DFT results

Q: What does PET-MAD-S 1.6 (machine-learned potential) give for AuSbAsCl in R3m?
A: The elastic constant C11 is 37.51 GPa, the elastic constant C12 is 25.59 GPa, the elastic constant C13 is 16.81 GPa, the elastic constant C33 is 29.63 GPa and the elastic constant C44 is 0.08 GPa.

Q: What does PET-OMAD-S+D3(BJ) (machine-learned potential) give for RbCa$_2$AsSe in I$\bar{4}$m2, tetragonal?
A: The elastic constant C11 is 29.47 GPa, the elastic constant C12 is 39.41 GPa, the elastic constant C13 is 18.95 GPa, the elastic constant C33 is 62.25 GPa and the elastic constant C44 is -3.24 GPa.

Q: What does PET-OMat-S (machine-learned potential) give for B$_4$NPAs$_2$ in R3m, rhombohedral?
A: The elastic constant C11 is 75.78 GPa, the elastic constant C12 is 311.0 GPa, the elastic constant C13 is 50.81 GPa, the elastic constant C33 is 401.3 GPa and the elastic constant C44 is 78.24 GPa.

Q: What does SevenNet-l3i5 (machine-learned potential) give for Sn$_2$CGe in R3m, rhombohedral?
A: The elastic constant C11 is 136.3 GPa, the elastic constant C12 is 64.51 GPa, the elastic constant C13 is 16.96 GPa, the elastic constant C33 is 40.75 GPa and the elastic constant C44 is -3.71 GPa.